Calculated properties

formula & symmetry & method & remark & net magnetization [μ_B/atom] \\
\hline
CdMgO2 & R-3m & r²SCAN & - & 0.0 \\
TiHf4N4 & I4/m & r²SCAN & the magnetic order is undecided & 0.1 \\